Relaxed structures from a DFT study of the reaction O-In(acac)2* + H2O → O-In(OH)(acac)* + Hacac (co-reactant's ligand exchange; following O-H* + In(acac)3 → O-In(acac)2* + Hacac; the grafted In is bonded to one O and two OH of the surface) on hydroxylated β-Ga2O3(010), with 5.8 terminal OH and 5.8 bridging OH per nm²

They can include metastable forms and reference structures, such as a clean host or a free molecule. Learned potentials proposed many of the starting structures, and made any amorphous part.

A slab (C10Ga48H45InO92), relaxed in r2SCAN+rVV10 with the first 64 atoms held:
196
Lattice="11.595 0 0 -2.9132 11.8541 0 0 0 30" pbc="T T F"
H 0.086 2.013 6
H 5.876 2.017 6.003
H 3.481 5.823 6.08
H 9.279 5.826 6.08
H 0.776 6.104 6.14
H 6.575 6.106 6.142
H 3.143 9.469 6.338
H 8.938 9.467 6.337
O 2.661 6.245 6.366
O 8.458 6.245 6.366
O -0.102 5.953 6.536
O 5.697 5.956 6.538
O 8.56 10.249 6.75
O 2.764 10.25 6.752
O -0.211 1.915 6.909
O 5.583 1.913 6.912
H -0.789 7.461 7.334
H 5.008 7.463 7.335
H 4.661 0.448 7.402
H 10.461 0.448 7.402
H -1.98 11.414 7.382
H 3.818 11.414 7.382
H 4.384 3.201 7.571
H 10.173 3.206 7.567
Ga 0.117 4.928 8.009
Ga 5.914 4.929 8.009
Ga 2.827 6.977 7.999
Ga 8.624 6.977 8
O 1.466 0.061 8.066
O 7.262 0.062 8.067
O -1.32 7.886 8.054
O 4.476 7.888 8.054
O 1.3 11.826 8.138
O 7.098 11.827 8.137
O 1.547 3.789 8.156
O 7.344 3.789 8.156
O 4.306 3.982 8.152
O 10.102 3.982 8.155
O 1.374 8.075 8.206
O 7.172 8.075 8.206
Ga 1.709 9.922 8.244
Ga 7.506 9.922 8.244
Ga 1.116 1.959 8.26
Ga 6.912 1.959 8.261
Ga 2.921 4.041 9.534
Ga 8.717 4.042 9.535
Ga 4.236 1.048 9.644
Ga 10.034 1.049 9.644
O 2.686 2.036 9.598
O 8.483 2.036 9.598
O 0.06 5.902 9.586
O 5.857 5.903 9.587
O 2.857 5.961 9.554
O 8.654 5.961 9.554
Ga -0.03 7.827 9.558
Ga 5.768 7.827 9.558
O 0.17 9.834 9.603
O 5.967 9.835 9.604
Ga -1.381 10.825 9.586
Ga 4.416 10.825 9.586
O 2.834 9.941 9.747
O 8.632 9.941 9.747
O 0.026 1.931 9.768
O 5.823 1.93 9.769
O -1.289 7.885 11.039
O 4.503 7.874 11.045
O 1.544 3.854 11.133
O 7.335 3.851 11.135
O 4.152 3.992 11.051
O 9.944 3.973 11.054
Ga -0.041 4.835 11.07
Ga 5.766 4.858 11.096
Ga 2.897 6.994 11.079
Ga 8.698 7.01 11.063
O 1.332 8.011 11.139
O 7.126 8.01 11.132
O 4.274 0.048 11.19
O 10.071 0.049 11.184
Ga 1.333 1.873 11.216
Ga 7.12 1.874 11.219
Ga 1.552 9.993 11.209
Ga 7.341 9.992 11.205
O -1.399 11.817 11.153
O 4.394 11.817 11.153
Ga 2.987 4.05 12.56
Ga 8.769 4.046 12.572
O 0.045 5.894 12.575
O 5.835 5.898 12.614
O 2.821 5.973 12.615
O 8.616 5.961 12.572
Ga -0.114 7.812 12.559
Ga 5.673 7.814 12.565
O 0.098 9.803 12.649
O 5.893 9.799 12.627
Ga 4.347 1.064 12.735
Ga 10.145 1.076 12.718
O 0.168 1.928 12.735
O 5.964 1.919 12.744
O 2.773 2.061 12.651
O 8.565 2.062 12.658
O 2.709 9.937 12.739
O 8.513 9.942 12.729
Ga -1.472 10.81 12.702
Ga 4.324 10.808 12.703
O 4.265 4.003 14.016
O 10.052 4.023 14.033
O -1.411 7.856 14.004
Ga 0.054 4.891 14.1
Ga 8.611 6.949 14.112
O 4.4 7.888 14.054
O 7.079 7.963 14.126
O 10.086 0.045 14.236
Ga 1.397 1.88 14.247
Ga 7.207 1.89 14.244
O 1.6 3.887 14.17
O 7.416 3.919 14.174
Ga 5.849 4.914 14.185
Ga 2.823 6.994 14.15
O 1.241 7.941 14.162
Ga 1.442 9.965 14.22
Ga 7.267 9.98 14.21
O 4.29 0.042 14.271
O -1.433 11.818 14.255
O 4.364 11.814 14.258
Ga 3.144 3.962 15.484
Ga 8.919 4.005 15.545
Ga 5.625 7.836 15.488
Ga -0.309 7.856 15.516
O 5.887 9.72 15.535
O 5.844 2.025 15.639
O 2.773 2.12 15.609
O 8.571 2.144 15.623
O 2.833 5.863 15.635
O 0.086 5.955 15.633
O 0.061 9.7 15.595
O 0.02 1.962 15.662
O 8.608 5.917 15.662
O 5.769 5.955 15.666
O 2.762 9.814 15.689
O 8.567 9.9 15.746
Ga 10.004 1.023 15.804
Ga 4.256 1.055 15.829
Ga 4.399 10.747 15.775
Ga -1.378 10.817 15.813
H -0.051 2.75 16.228
H -0.448 5.457 16.305
H 6.138 2.541 16.414
H 9.127 6.422 16.35
H 2.248 10.115 16.463
H 8.02 10.322 16.451
H 2.776 6.209 16.557
O 10.277 4.073 16.87
O -1.405 7.583 17.003
O 4.169 3.939 17.075
H -1.949 8.356 17.191
O 4.48 0.098 17.344
O 5.01 7.769 17.264
O 7.292 11.842 17.276
O 4.5 11.428 17.44
O -1.214 11.548 17.45
O 6.929 3.982 17.614
H 6.415 11.645 17.647
H 0.891 0.152 17.709
In 5.395 5.657 17.743
H 3.629 11.736 17.732
H 0.684 11.759 17.708
H 3.78 3.422 17.789
H 9.929 4.265 17.752
H 5.327 8.475 17.835
H 8.095 1.741 18.051
H 0.557 5.069 18.262
O 3.151 6.171 18.252
O 7.206 6.659 18.508
C 7.71 3.759 18.611
H 0.699 6.793 18.577
C 7.942 2.326 18.957
C 0.931 5.807 18.98
C 2.414 5.624 19.126
C 8.094 6.141 19.246
H 7.025 1.94 19.418
C 8.346 4.758 19.353
H 9.72 7.483 19.389
H 8.769 2.18 19.649
O 5.235 4.961 19.773
H 0.401 5.654 19.92
C 8.936 7.093 20.045
H 9.026 4.437 20.132
C 2.893 4.841 20.191
H 8.329 7.935 20.377
C 4.238 4.579 20.467
H 2.161 4.445 20.882
H 9.41 6.61 20.898
H 5.14 2.889 21.393
C 4.595 3.787 21.694
H 3.724 3.501 22.28
H 5.274 4.377 22.311

A slab (C10Ga48H47InO93), relaxed in r2SCAN+rVV10 with the first 64 atoms held:
199
Lattice="11.595 0 0 -2.9132 11.8541 0 0 0 30" pbc="T T F"
H 0.086 2.013 6
H 5.876 2.017 6.003
H 3.481 5.823 6.08
H 9.279 5.826 6.08
H 0.776 6.104 6.14
H 6.575 6.106 6.142
H 3.143 9.469 6.338
H 8.938 9.467 6.337
O 2.661 6.245 6.366
O 8.458 6.245 6.366
O -0.102 5.953 6.536
O 5.697 5.956 6.538
O 8.56 10.249 6.75
O 2.764 10.25 6.752
O -0.211 1.915 6.909
O 5.583 1.913 6.912
H -0.789 7.461 7.334
H 5.008 7.463 7.335
H 4.661 0.448 7.402
H 10.461 0.448 7.402
H -1.98 11.414 7.382
H 3.818 11.414 7.382
H 4.384 3.201 7.571
H 10.173 3.206 7.567
Ga 0.117 4.928 8.009
Ga 5.914 4.929 8.009
Ga 2.827 6.977 7.999
Ga 8.624 6.977 8
O 1.466 0.061 8.066
O 7.262 0.062 8.067
O -1.32 7.886 8.054
O 4.476 7.888 8.054
O 1.3 11.826 8.138
O 7.098 11.827 8.137
O 1.547 3.789 8.156
O 7.344 3.789 8.156
O 4.306 3.982 8.152
O 10.102 3.982 8.155
O 1.374 8.075 8.206
O 7.172 8.075 8.206
Ga 1.709 9.922 8.244
Ga 7.506 9.922 8.244
Ga 1.116 1.959 8.26
Ga 6.912 1.959 8.261
Ga 2.921 4.041 9.534
Ga 8.717 4.042 9.535
Ga 4.236 1.048 9.644
Ga 10.034 1.049 9.644
O 2.686 2.036 9.598
O 8.483 2.036 9.598
O 0.06 5.902 9.586
O 5.857 5.903 9.587
O 2.857 5.961 9.554
O 8.654 5.961 9.554
Ga -0.03 7.827 9.558
Ga 5.768 7.827 9.558
O 0.17 9.834 9.603
O 5.967 9.835 9.604
Ga -1.381 10.825 9.586
Ga 4.416 10.825 9.586
O 2.834 9.941 9.747
O 8.632 9.941 9.747
O 0.026 1.931 9.768
O 5.823 1.93 9.769
O 4.16 3.981 11.045
O 4.513 7.884 11.045
O 1.543 3.854 11.12
O 7.335 3.859 11.139
O 9.941 3.986 11.061
Ga -0.039 4.845 11.079
Ga 5.764 4.864 11.104
Ga 2.902 7.015 11.057
Ga 8.705 7.007 11.07
O -1.277 7.874 11.064
O 1.332 8.01 11.142
O 7.129 8.01 11.134
O -1.406 11.817 11.147
O 4.271 0.04 11.18
O 10.07 0.045 11.184
Ga 1.327 1.875 11.203
Ga 7.121 1.879 11.221
Ga 1.549 9.981 11.21
Ga 7.34 9.988 11.206
O 4.393 11.82 11.156
Ga 2.985 4.053 12.543
O 2.77 2.058 12.628
Ga 8.76 4.063 12.578
O 0.06 5.881 12.6
O 5.832 5.9 12.627
O 2.838 5.969 12.569
O 8.624 5.979 12.593
Ga -0.116 7.8 12.618
Ga 5.687 7.816 12.568
O 0.097 9.794 12.639
O 5.893 9.812 12.639
Ga 4.349 1.07 12.707
Ga 10.129 1.07 12.719
O 0.145 1.938 12.715
O 5.963 1.924 12.746
O 8.558 2.07 12.662
O 2.705 9.947 12.746
O 8.51 9.922 12.737
Ga -1.475 10.789 12.679
Ga 4.317 10.817 12.712
O 4.257 4.008 14.018
O 10.036 4.004 14.046
O 4.39 7.912 14.034
O 1.592 3.872 14.12
Ga 0.033 4.865 14.121
Ga 2.835 6.99 14.091
Ga 8.645 6.989 14.132
O -1.326 7.8 14.113
O 7.072 7.966 14.14
O 4.293 0.05 14.236
Ga 1.395 1.868 14.185
O 7.394 3.924 14.188
Ga 5.836 4.934 14.214
O 1.272 7.955 14.17
Ga 1.415 9.969 14.212
Ga 7.247 9.979 14.214
O -1.435 11.816 14.206
O 10.081 0.057 14.253
Ga 7.206 1.909 14.252
O 4.364 11.83 14.268
Ga 3.085 3.956 15.446
Ga 5.571 7.835 15.499
O 2.764 2.105 15.573
O 8.578 2.161 15.63
Ga 8.911 4.033 15.555
O 2.759 5.872 15.595
O 0.023 9.747 15.556
O 5.873 9.708 15.563
O 0.086 1.994 15.668
O 5.825 2.051 15.665
O 0.11 5.841 15.718
O 8.537 5.93 15.656
O 5.659 5.97 15.697
Ga -0.178 7.849 15.713
Ga 4.246 1.058 15.774
Ga 10.044 1.085 15.809
O 8.539 9.904 15.764
O 2.701 9.966 15.771
Ga -1.414 10.83 15.771
Ga 4.413 10.774 15.793
H 1.848 5.96 15.953
H 9.094 6.434 16.331
H 0.632 1.791 16.447
H 6.106 2.574 16.444
H -0.477 5.33 16.364
H 7.985 10.358 16.446
H 2.193 10.507 16.433
H 2.054 8.576 16.728
H 9.432 8.334 16.94
O 10.11 4.182 16.988
O -1.544 7.593 16.977
O 1.38 7.954 17.067
O 3.814 4.056 17.166
O 4.644 7.815 17.172
O 10.24 0.025 17.273
O 4.438 0.07 17.286
O -1.349 11.801 17.305
O 4.572 11.462 17.455
H 1.886 7.263 17.592
H 3.885 3.241 17.671
O 6.546 3.995 17.712
H 0.646 11.731 17.655
H 6.446 11.705 17.651
H 9.661 4.554 17.761
In 5.033 5.739 17.764
H 4.974 8.472 17.795
H -2.207 11.767 17.752
H 3.732 11.812 17.777
H 8.033 1.902 18.037
O 6.855 6.768 18.439
H 0.303 4.897 18.491
O 2.783 6.256 18.495
C 7.433 3.857 18.627
C 7.823 2.45 18.956
H 0.27 6.596 18.952
C 7.768 6.282 19.171
H 9.393 7.627 19.233
C 8.057 4.91 19.305
C 0.627 5.612 19.256
C 2.127 5.568 19.34
H 6.967 1.957 19.429
H 8.68 2.39 19.625
O 5.001 5.157 19.833
C 8.618 7.268 19.919
H 8.804 4.639 20.041
H 0.16 5.322 20.197
H 8.012 8.12 20.225
C 2.713 4.756 20.323
C 4.084 4.629 20.542
H 9.106 6.82 20.783
H 2.048 4.236 20.999
H 5.208 3.015 21.355
C 4.577 3.83 21.717
H 3.768 3.423 22.319
H 5.211 4.468 22.336

A slab (C10Ga48H47InO93), relaxed in r2SCAN+rVV10 with the first 64 atoms held:
199
Lattice="11.595 0 0 -2.9132 11.8541 0 0 0 30" pbc="T T F"
H 0.086 2.013 6
H 5.876 2.017 6.003
H 3.481 5.823 6.08
H 9.279 5.826 6.08
H 0.776 6.104 6.14
H 6.575 6.106 6.142
H 3.143 9.469 6.338
H 8.938 9.467 6.337
O 2.661 6.245 6.366
O 8.458 6.245 6.366
O -0.102 5.953 6.536
O 5.697 5.956 6.538
O 8.56 10.249 6.75
O 2.764 10.25 6.752
O -0.211 1.915 6.909
O 5.583 1.913 6.912
H -0.789 7.461 7.334
H 5.008 7.463 7.335
H 4.661 0.448 7.402
H 10.461 0.448 7.402
H -1.98 11.414 7.382
H 3.818 11.414 7.382
H 4.384 3.201 7.571
H 10.173 3.206 7.567
Ga 0.117 4.928 8.009
Ga 5.914 4.929 8.009
Ga 2.827 6.977 7.999
Ga 8.624 6.977 8
O 1.466 0.061 8.066
O 7.262 0.062 8.067
O -1.32 7.886 8.054
O 4.476 7.888 8.054
O 1.3 11.826 8.138
O 7.098 11.827 8.137
O 1.547 3.789 8.156
O 7.344 3.789 8.156
O 4.306 3.982 8.152
O 10.102 3.982 8.155
O 1.374 8.075 8.206
O 7.172 8.075 8.206
Ga 1.709 9.922 8.244
Ga 7.506 9.922 8.244
Ga 1.116 1.959 8.26
Ga 6.912 1.959 8.261
Ga 2.921 4.041 9.534
Ga 8.717 4.042 9.535
Ga 4.236 1.048 9.644
Ga 10.034 1.049 9.644
O 2.686 2.036 9.598
O 8.483 2.036 9.598
O 0.06 5.902 9.586
O 5.857 5.903 9.587
O 2.857 5.961 9.554
O 8.654 5.961 9.554
Ga -0.03 7.827 9.558
Ga 5.768 7.827 9.558
O 0.17 9.834 9.603
O 5.967 9.835 9.604
Ga -1.381 10.825 9.586
Ga 4.416 10.825 9.586
O 2.834 9.941 9.747
O 8.632 9.941 9.747
O 0.026 1.931 9.768
O 5.823 1.93 9.769
O 4.159 3.976 11.042
O 4.511 7.884 11.044
O 1.542 3.85 11.122
O 7.334 3.856 11.136
O 9.94 3.983 11.058
Ga -0.04 4.838 11.068
Ga 5.762 4.859 11.096
Ga 2.899 7.013 11.058
Ga 8.706 7.007 11.073
O -1.278 7.877 11.063
O 1.332 8.015 11.144
O 7.13 8.01 11.133
O 4.27 0.042 11.183
O 10.072 0.045 11.185
Ga 1.327 1.87 11.211
Ga 7.121 1.874 11.22
Ga 1.549 9.986 11.211
Ga 7.345 9.989 11.21
O -1.405 11.814 11.153
O 4.396 11.816 11.157
Ga 2.983 4.043 12.539
O 2.767 2.058 12.638
Ga 8.756 4.061 12.571
O 0.064 5.89 12.576
O 5.833 5.901 12.614
O 2.838 5.961 12.567
O 8.623 5.979 12.596
Ga -0.117 7.809 12.615
Ga 5.689 7.815 12.563
O 0.094 9.801 12.647
O 5.897 9.803 12.64
Ga 4.343 1.066 12.719
Ga 10.132 1.072 12.72
O 0.151 1.93 12.722
O 5.96 1.92 12.742
O 8.558 2.067 12.66
O 8.516 9.919 12.74
O 2.704 9.953 12.748
Ga -1.477 10.804 12.7
Ga 4.324 10.812 12.712
O 4.265 4.003 14.004
O 10.034 4.021 14.032
O 4.397 7.902 14.034
O 1.584 3.87 14.136
Ga 0.034 4.875 14.084
Ga 2.841 6.982 14.088
Ga 8.653 6.971 14.149
O -1.319 7.782 14.119
O 10.073 0.04 14.242
Ga 1.378 1.873 14.226
Ga 7.192 1.902 14.248
O 7.399 3.923 14.172
Ga 5.844 4.928 14.19
O 1.282 7.951 14.164
O 7.084 7.955 14.15
Ga 1.42 9.975 14.216
Ga 7.26 9.967 14.223
O -1.459 11.823 14.242
O 4.277 0.057 14.255
O 4.365 11.824 14.267
Ga 3.12 3.954 15.443
Ga 8.905 4.018 15.541
Ga 5.583 7.83 15.495
O 0 1.977 15.64
O 5.818 2.049 15.647
O 2.747 2.118 15.593
O 8.553 2.158 15.629
O 2.769 5.861 15.596
O 0.03 9.728 15.552
O 5.87 9.703 15.559
O 0.147 5.849 15.685
O 8.578 5.908 15.683
O 5.682 5.958 15.676
Ga -0.16 7.845 15.706
Ga 9.989 1.036 15.803
Ga 4.232 1.073 15.804
O 8.541 9.905 15.764
O 2.703 9.958 15.774
Ga -1.403 10.816 15.799
Ga 4.41 10.768 15.793
H 1.841 5.935 15.915
H -0.027 2.736 16.244
H -0.434 5.336 16.325
H 6.1 2.575 16.422
H 9.142 6.423 16.353
H 2.198 10.52 16.43
H 7.999 10.35 16.461
H 2.085 8.587 16.727
O 10.245 4.075 16.895
O -1.479 7.512 17.002
O 4.021 3.956 17.1
O 1.431 7.945 17.073
H 9.553 8.283 17.134
O 4.711 7.783 17.191
O 4.473 0.045 17.282
O 10.214 0.009 17.277
O 4.554 11.475 17.448
O -1.209 11.578 17.421
O 6.758 4.031 17.625
H 1.959 7.26 17.558
H 0.893 0.162 17.704
H 9.872 4.364 17.74
In 5.148 5.695 17.742
H 0.68 11.698 17.652
H 6.427 11.677 17.662
H 3.561 3.488 17.807
H 5.052 8.443 17.805
H 3.699 11.802 17.758
H 8.132 1.887 18.044
H 0.378 5.007 18.395
O 2.921 6.168 18.494
O 6.917 6.767 18.464
C 7.606 3.886 18.572
C 7.955 2.479 18.943
H 0.457 6.61 19.101
C 7.876 6.303 19.153
C 8.223 4.944 19.253
C 2.254 5.437 19.291
C 0.756 5.573 19.254
H 7.083 2.038 19.436
H 8.709 8.249 19.432
H 8.808 2.411 19.616
O 5.117 4.927 19.766
H 8.975 4.687 19.989
C 8.644 7.303 19.969
C 2.817 4.498 20.171
H 0.285 5.173 20.151
H 9.643 6.953 20.22
C 4.188 4.33 20.394
H 2.138 3.933 20.795
H 8.092 7.487 20.896
H 5.038 2.474 20.972
C 4.646 3.372 21.459
H 5.468 3.819 22.019
H 3.846 3.077 22.135

A slab (C10Ga48H47InO93), relaxed in r2SCAN+rVV10 with the first 64 atoms held:
199
Lattice="11.595 0 0 -2.9132 11.8541 0 0 0 30" pbc="T T F"
H 0.086 2.013 6
H 5.876 2.017 6.003
H 3.481 5.823 6.08
H 9.279 5.826 6.08
H 0.776 6.104 6.14
H 6.575 6.106 6.142
H 3.143 9.469 6.338
H 8.938 9.467 6.337
O 2.661 6.245 6.366
O 8.458 6.245 6.366
O -0.102 5.953 6.536
O 5.697 5.956 6.538
O 8.56 10.249 6.75
O 2.764 10.25 6.752
O -0.211 1.915 6.909
O 5.583 1.913 6.912
H -0.789 7.461 7.334
H 5.008 7.463 7.335
H 4.661 0.448 7.402
H 10.461 0.448 7.402
H -1.98 11.414 7.382
H 3.818 11.414 7.382
H 4.384 3.201 7.571
H 10.173 3.206 7.567
Ga 0.117 4.928 8.009
Ga 5.914 4.929 8.009
Ga 2.827 6.977 7.999
Ga 8.624 6.977 8
O 1.466 0.061 8.066
O 7.262 0.062 8.067
O -1.32 7.886 8.054
O 4.476 7.888 8.054
O 1.3 11.826 8.138
O 7.098 11.827 8.137
O 1.547 3.789 8.156
O 7.344 3.789 8.156
O 4.306 3.982 8.152
O 10.102 3.982 8.155
O 1.374 8.075 8.206
O 7.172 8.075 8.206
Ga 1.709 9.922 8.244
Ga 7.506 9.922 8.244
Ga 1.116 1.959 8.26
Ga 6.912 1.959 8.261
Ga 2.921 4.041 9.534
Ga 8.717 4.042 9.535
Ga 4.236 1.048 9.644
Ga 10.034 1.049 9.644
O 2.686 2.036 9.598
O 8.483 2.036 9.598
O 0.06 5.902 9.586
O 5.857 5.903 9.587
O 2.857 5.961 9.554
O 8.654 5.961 9.554
Ga -0.03 7.827 9.558
Ga 5.768 7.827 9.558
O 0.17 9.834 9.603
O 5.967 9.835 9.604
Ga -1.381 10.825 9.586
Ga 4.416 10.825 9.586
O 2.834 9.941 9.747
O 8.632 9.941 9.747
O 0.026 1.931 9.768
O 5.823 1.93 9.769
O -1.289 7.882 11.04
O 4.503 7.874 11.043
O 1.544 3.854 11.135
O 7.334 3.851 11.136
O 4.149 3.991 11.054
O 9.942 3.973 11.055
Ga -0.042 4.834 11.071
Ga 5.763 4.857 11.096
Ga 2.898 6.992 11.081
Ga 8.696 7.008 11.065
O 1.331 8.009 11.139
O 7.126 8.01 11.13
O -1.397 11.82 11.15
O 4.274 0.046 11.188
O 10.071 0.051 11.184
Ga 1.333 1.876 11.216
Ga 7.12 1.875 11.221
Ga 1.552 9.99 11.206
Ga 7.338 9.993 11.201
O 4.392 11.818 11.153
Ga 8.767 4.046 12.576
Ga 2.987 4.05 12.57
O 0.042 5.891 12.578
O 5.834 5.896 12.613
O 2.821 5.973 12.617
O 8.616 5.96 12.575
Ga -0.116 7.807 12.56
Ga 5.673 7.812 12.563
O 0.097 9.802 12.648
O 5.893 9.803 12.621
Ga 4.347 1.063 12.731
Ga 10.145 1.081 12.716
O 0.169 1.929 12.735
O 5.963 1.916 12.75
O 2.773 2.058 12.653
O 8.562 2.062 12.66
O 2.709 9.936 12.735
O 8.515 9.945 12.721
Ga -1.471 10.812 12.695
Ga 4.323 10.808 12.702
O 4.265 3.999 14.025
O 10.047 4.018 14.037
O -1.411 7.861 14.006
O 4.399 7.896 14.048
Ga 0.052 4.882 14.103
Ga 8.61 6.953 14.113
O 7.081 7.97 14.112
O 10.088 0.048 14.234
Ga 1.4 1.887 14.248
O 1.602 3.884 14.175
O 7.406 3.913 14.184
Ga 5.843 4.92 14.19
Ga 2.827 6.992 14.156
O 1.24 7.938 14.16
Ga 1.441 9.953 14.212
Ga 7.265 9.983 14.195
O 4.292 0.032 14.264
Ga 7.205 1.89 14.252
O -1.43 11.819 14.251
O 4.357 11.813 14.259
Ga 3.155 3.966 15.514
Ga -0.306 7.849 15.518
Ga 5.63 7.848 15.481
O 5.892 9.729 15.523
O 2.778 2.118 15.611
O 8.57 2.138 15.627
Ga 8.912 4.003 15.551
O 0.081 5.949 15.633
O 2.83 5.868 15.637
O 0.068 9.699 15.598
O 0.025 1.961 15.666
O 5.852 1.987 15.679
O 8.612 5.917 15.658
O 5.782 5.979 15.655
O 2.773 9.797 15.673
O 8.56 9.888 15.731
Ga 4.25 1.044 15.808
Ga 10.008 1.024 15.804
Ga 4.401 10.743 15.772
Ga -1.391 10.796 15.79
H -0.052 2.753 16.228
H -0.449 5.455 16.311
H 6.124 2.558 16.425
H 9.117 6.418 16.356
H 8.016 10.312 16.438
H 2.263 10.02 16.47
H 2.764 6.206 16.566
O 10.269 4.065 16.873
O -1.387 7.582 17.012
O 4.163 4.007 17.081
H -1.916 8.356 17.232
O 5.018 7.796 17.257
O 7.308 11.839 17.272
O 4.386 0.084 17.356
O -1.225 11.502 17.442
O 4.519 11.384 17.452
O 6.899 3.968 17.6
H 0.564 11.647 17.583
H 6.435 11.635 17.65
H 0.889 0.12 17.706
In 5.383 5.681 17.734
H 4.068 3.316 17.777
H 9.919 4.239 17.759
H 5.346 8.499 17.826
H 3.667 11.707 17.769
H 8.019 1.703 18.093
O 3.121 6.225 18.229
H 0.606 5.016 18.26
O 7.258 6.645 18.429
H 4.296 1.315 18.542
H 0.627 6.749 18.545
C 7.662 3.735 18.611
C 7.839 2.302 18.986
C 0.919 5.788 18.972
O 4.192 2.155 19.054
C 2.409 5.706 19.14
C 8.106 6.117 19.205
C 8.317 4.728 19.343
H 6.891 1.956 19.413
H -1.782 7.345 19.408
H 3.325 2.098 19.467
H 8.634 2.145 19.712
O 5.254 5.198 19.814
H 0.384 5.62 19.906
C 8.952 7.054 20.018
H 8.968 4.403 20.145
C 2.921 5.044 20.267
H 8.386 7.955 20.252
C 4.276 4.838 20.544
H 9.319 6.589 20.932
H 2.208 4.682 20.996
H 5.148 3.186 21.535
C 4.67 4.129 21.808
H 5.413 4.727 22.338
H 3.824 3.93 22.463
